Simulation summary

PET-OMat-S (machine-learned potential) predicts that Pr2MnIr2 (C2/m) has a volume of 21.9 Å³ per atom.
PET-OMat-S (machine-learned potential) gives NiNa2CuO4 (P2/m) a volume of 10.6 Å³ per atom.
HSE06 gives YScO4 (Cm) a volume of 11.7 Å³ per atom.
Stillinger-Weber (force field) gives Cd2Hg2S3Se (Pm) a volume of 25.7 Å³ per atom.
SG4 gives Ni2PtCu4Al3 (P3m1) (under 4 GPa pressure) a volume of 13.4 Å³ per atom.
HISS gives Nb2In (I4/mmm) a volume of 19.1 Å³ per atom.
PBEsol gives W2MoSiC4 (P3m1) (P3m1-ordered, unlike-pair fraction 40%) a volume of 11.9 Å³ per atom.
SevenNet-0+D3(BJ) (machine-learned potential) gives Cd4ZnHgTe6 (P1) a volume of 33.6 Å³ per atom.
AM05 predicts that In2AlSb3 (Imm2) has a volume of 33.1 Å³ per atom.
PBEsol gives Hg3WN4 (I-42m) a volume of 15.8 Å³ per atom.
PBEsol predicts that Mo5Ge3 (I4/mcm) (under 4 GPa pressure) has a volume of 14.6 Å³ per atom.
r2SCAN+D3(BJ) gives GeH2ClI (Pna2_1) (under 6 GPa pressure) a volume of 17.6 Å³ per atom.
CHGNet 0.3.0 (machine-learned potential) predicts that CrBi4Te7 (C2/m) (+0.8% equibiaxial strain in (010)) has a volume of 33.2 Å³ per atom.
PBEsol gives Nb4Fe2NiPtSn4 (I-4) a volume of 17.9 Å³ per atom.
PBEsol predicts that La3Pd4Cu4 (Immm) (uniaxially strained by +1% along [100]) has a volume of 18.9 Å³ per atom.
r2SCAN predicts that InPbGaF6 (P312) has a volume of 18.2 Å³ per atom.
BEEF-vdW predicts that ZrSn2PtSe8 (P2/m) (under 3 GPa pressure) has a volume of 24.6 Å³ per atom.
rVV10 predicts that C6H18Cr2N12 (R-3) (uniaxially strained by +1.6% along [1-100]) has a volume of 10.2 Å³ per atom.
r2SCAN+D3(BJ) gives CTe2 (Pbcn) (+1.2% equibiaxial strain in (001)) a volume of 35.5 Å³ per atom.
r2SCAN gives La2FeO4 (I4/mmm) (remark: doubtful) a volume of 13.6 Å³ per atom.
PET-MAD-S 1.6 (machine-learned potential) gives Mg2HgSe3 (C2/m) a volume of 21.9 Å³ per atom.
HSE06 predicts that SmNiSi (I4_1md) has a volume of 18.9 Å³ per atom.
PBEsol predicts that Ba2CoCuN2 (Pmmm) has a volume of 18.3 Å³ per atom.
PBEsol gives Y2Cd3Si2 (C2/m) a volume of 20.7 Å³ per atom.